Formula & System & Method & Remark & Length of the hop over the barrier [Å] & Largest net move of an atom of the glass in the hop over the barrier [Å] & Barrier of that single hop from its shallower side (at coarser settings) [eV] & Barrier of that single hop from its deeper side (at coarser settings) [eV] \\
\hline
fluorosilicate glass (SiOF) with 7% F (modelled as Si36F8O68) & one HF molecule, at one cell's bottleneck, in a ring of 8 Si and 8 O atoms, centred 2.23 Å from the nearest atom of the undisturbed glass, closest contact H to O 1.76 Å & r2SCAN+rVV10 & the glass is a bond-switching model & 4.8 & 0.4 & 0.22 & 0.26 \\
Si$_{40}$C$_{44}$H$_{60}$ model of a-SiC:H at 42 at% H & one triplet O2 molecule, at one cell's bottleneck, centred 1.66 Å from the nearest atom of the undisturbed glass, closest contact O to H 1.99 Å & r2SCAN+rVV10 & the glass is a bond-switching model; the search can miss sites where the gas takes an electron or reacts & 4.4 & 0.3 & 0.38 & 0.41 \\
porous methylated silica glass (SiCOH) containing two CH3 groups per three Si (modeled by Si$_{27}$C$_{18}$O$_{45}$H$_{54}$) & one Kr atom, at one cell's bottleneck, centred 2.56 Å from the nearest atom of the undisturbed glass, closest contact Kr to H 2.92 Å & r2SCAN+rVV10 & the glass is a bond-switching model & 6.0 & 0.1 & 0.06 & 0.14 \\
densified non-crystalline SiO$_2$ & one H2O molecule, at one cell's bottleneck, in a ring of 6 Si and 6 O atoms, centred 2.13 Å from the nearest atom of the undisturbed glass, closest contact H to O 1.92 Å & r2SCAN+rVV10 & the glass is a bond-switching model & 3.1 & 0.4 & 0.98 & 1.10 \\
Si$_4$O$_5$N$_2$ (amorphous) & one Kr atom, at one cell's bottleneck, in a ring of 8 Si, 4 N and 4 O atoms, centred 1.77 Å from the nearest atom of the undisturbed glass, closest contact Kr to O 2.53 Å & r2SCAN+rVV10 & a learned potential made the glass & 5.1 & 0.4 & 2.23 & 3.61 \\
amorphous silicon oxycarbide with 9% C and no H (modelled as Si42C10O64) & one CO molecule, at one cell's bottleneck, in a ring of 9 Si and 9 O atoms, centred 2.43 Å from the nearest atom of the undisturbed glass, closest contact C to O 2.55 Å & r2SCAN+rVV10 & the glass is a bond-switching model; for the intact gas, which may also react with the glass & 2.4 & 0.2 & 0.01 & 0.36 \\
organosilicate glass (SiCOH) with one methyl group to each Si (modelled as Si22C22O33H66) & one triplet O2 molecule, at one cell's bottleneck, centred 1.5 Å from the nearest atom of the undisturbed glass, closest contact O to H 2.47 Å & r2SCAN+rVV10 & the glass is a bond-switching model; the search can miss sites where the gas takes an electron or reacts; the gas only turns or shifts at the saddle; the top is approximate, as no saddle converged & 0.1 & 0.3 & 0.02 & 0.03 \\
non-crystalline SiCN hydrogenated to 39 at.% H (cell formula Si$_{36}$N$_{22}$C$_{28}$H$_{54}$) & one N2 molecule, at one cell's bottleneck, centred 1.78 Å from the nearest atom of the undisturbed glass, closest contact N to H 2.41 Å & r2SCAN+rVV10 & the glass is a bond-switching model; the top is approximate, as no saddle converged & 7.7 & 0.1 & 0.36 & 0.38 \\
phosphorus-doped oxide (PSG) with 1 P per 8 Si (Si$_{32}$P$_4$O$_{74}$ cell) & one Ar atom, at one cell's bottleneck, in a ring of 11 Si, 1 P and 12 O atoms, centred 2.11 Å from the nearest atom of the undisturbed glass, closest contact Ar to O 2.59 Å & r2SCAN+rVV10 & the glass is a bond-switching model & 6.9 & 0.1 & 1.23 & 1.32 \\
amorphous organosilicate dielectric (SiCOH) with a CH$_2$ bridge fraction of 0.25 (model composition Si$_{32}$C$_{16}$O$_{48}$H$_{32}$) & one N2 molecule, at one cell's bottleneck, in a ring of 12 Si, 3 C and 9 O atoms, centred 1.72 Å from the nearest atom of the undisturbed glass, closest contact N to H 2.23 Å & r2SCAN+rVV10 & the glass is a bond-switching model & 7.7 & 0.7 & 0.36 & 0.47 \\
amorphous SiBCN containing 8 atomic percent hydrogen (modeled as Si$_{28}$B$_{24}$N$_{54}$C$_8$H$_{10}$) & one CH4 molecule, at one cell's bottleneck, in a ring of 7 Si, 2 B and 9 N atoms, centred 1.58 Å from the nearest atom of the undisturbed glass, closest contact H to H 1.57 Å & r2SCAN+rVV10 & the glass is a bond-switching model; for the intact gas, which may also react with the glass & 1.5 & 0.2 & 0.01 & 0.16 \\
a-SiO$_2$ with OH:Si = 1:6 (Si$_{36}$O$_{75}$H$_6$ cell) & one H2 molecule, at one cell's bottleneck, in a ring of 12 Si and 12 O atoms, centred 2.43 Å from the nearest atom of the undisturbed glass, closest contact H to O 2.40 Å & r2SCAN+rVV10 & the glass is a bond-switching model & 4.7 & 0.1 & 0.10 & 0.18 \\
amorphous SiOCN containing 11 atomic percent hydrogen (modeled as Si$_{40}$O$_{40}$N$_{18}$C$_{10}$H$_{14}$) & one Ar atom, at one cell's bottleneck, in a ring of 9 Si, 2 C, 4 N and 3 O atoms, centred 1.92 Å from the nearest atom of the undisturbed glass, closest contact Ar to H 2.41 Å & r2SCAN+rVV10 & the glass is a bond-switching model & 8.5 & 0.2 & 1.23 & 1.51 \\
amorphous Si$_{28}$B$_6$P$_4$O$_{75}$ (BPSG, 3 B : 2 P : 14 Si) & one He atom, at one cell's bottleneck, in a ring of 5 Si, 1 B, 1 P and 7 O atoms, centred 2.16 Å from the nearest atom of the undisturbed glass, closest contact He to O 2.31 Å & r2SCAN+rVV10 & the glass is a bond-switching model & 4.8 & 0.1 & 0.15 & 0.21 \\
amorphous silicon nitride with 20 at.% incorporated H (SiN:H, simulated as Si$_{44}$N$_{62}$H$_{26}$) & one CH4 molecule, at one cell's bottleneck, in a ring of 9 Si and 9 N atoms, centred 1.23 Å from the nearest atom of the undisturbed glass, closest contact H to H 1.59 Å & r2SCAN+rVV10 & the glass is a bond-switching model & 4.9 & 0.7 & 1.83 & 3.01 \\
Si$_2$N$_2$O (amorphous) & one Ar atom, at one cell's bottleneck, in a ring of 5 Si, 4 N and 1 O atoms, centred 2.05 Å from the nearest atom of the undisturbed glass, closest contact Ar to Si 2.43 Å & r2SCAN+rVV10 & a learned potential made the glass & 5.2 & 0.7 & 2.06 & 3.43 \\